formula; symmetry; system; method; remark; reciprocal of the direction-averaged inverse hole effective mass [m_0]
Na2Zn2AsP; P-4m2; -; vdW-DF-C09; doubtful: the gap is so narrow that the bands may be inverted; 0.063
CSe2; P4_2/mnm; under +2.25% shear between [110] and [001]; PBEsol+D3; doubtful; 0.956
YHfTaO6; P-31c; -; rSCAN; doubtful; 2.055
ilmenite-type ZnGeO3; R-3; under +2.25% shear between [0001] and [1-100]; GLLB-SC; doubtful; 2.757
CuC2N3; Pnma; -; r2SCAN; doubtful; 2.494
Ga5Al3Se7S; P3m1; pressure: 1 GPa; r2SCAN; -; 0.565
GeSi5; P-3m1; +1% [0001] uniaxial strain; LDA; doubtful: the gap is so narrow that the bands may be inverted; 0.179
MgSiO3 post-perovskite; -; -; AK13; doubtful; 1.277
SiSSe; Ima2; -; r2SCAN+rVV10; -; 1.560
Li3BiSe4; I-42m; -; PBEsol; -; 0.474
AlB6P7; R3; -; TASK; -; 0.255
CB4Cl6O; R3m; +3% shear strain between [0001] and [11-20]; rMS-RPBEl; doubtful; 4.781
CaAl2S4; I422; +0.8% [100] uniaxial strain; HSEsol; doubtful; 1.028
SrCa2Tl4O9; R32; -; PBEsol; doubtful; 1.703
InAsSSe2; P3m1; -; optB88-vdW; doubtful; 0.603
Li2BaSiO4; I-42m; +2% (100) biaxial strain; HSE06; doubtful; 1.229